According to PET-MAD-S 1.6 (machine-learned potential), BeZn$_{2}$CdTe$_{4}$ (No. 6) has a lowest optical-branch frequency at the BZ center (negative for an imaginary mode) of 44.28 1/cm.